formula; system; theory; remark; ground-state Bader charge of Zn [e]; Bader charge of Zn with the core hole (hole charge included) [e]
hydroxylated wurtzite ZnO(0001), with 5.6 bridging OH per nm²; "surface Zn atom (bonded to 4 O; 1.3 Å below the adsorbate-free surface's top heavy atom; one of 2 alike) beside intact adsorbed Cl2, coverage 0.92 per nm²"; r2SCAN on r2SCAN+rVV10 geometries; "the slab has an unscreened polarization field; partly dissociated, with a bond stretched by over 18%; at best metastable, as a reacted form is lower; a bond of the surface opens"; 1.30; 1.87